First-principles data

1. RbK2P (space group Pm-3m): LDA electronic DOS in a window of about ±0.4 eV centered on the Fermi energy 0.507 states/eV per atom
2. Cs2LiNF6 (space group Fm-3m): PBEsol conduction-band effective mass 1.81 mₑ
3. InBiTa2O8 (space group I-4): CHGNet 0.3.0+D3(BJ) (machine-learned potential) (remark: without LO-TO splitting) highest-frequency Γ mode without LO–TO splitting 798 1/cm
4. MnGa2Al6 (space group P-62m), P-62m atomic arrangement with 67% mixed pairs: SOGGA (remark: not the ground state; doubtful) calculated band gap 0.00 eV
5. FePt2Ni (space group P4/mmm), +0.75% biaxial strain parallel to (001): WC electronic DOS in a window of about ±0.2 eV centered on the Fermi energy 0.839 states/eV per atom, mean Fermi speed 3.325 10⁵ m/s, near-E_F spin polarization -57.22 %, largest local spin magnetic moment μ_spin 3.226 Bohr magnetons
6. W2VSe4Te2 (space group P3m1): rVV10 total magnetic moment per atom 0.11 μ_B/atom
7. PtCo3 (space group Pm-3m): PBEsol (remark: doubtful) mean Fermi speed 3.050 10⁵ m/s
8. Y3Fe2B2N3 (space group I4/mmm), spins alternating (101) planes: r2SCAN total magnetic moment per atom 0.00 μ_B/atom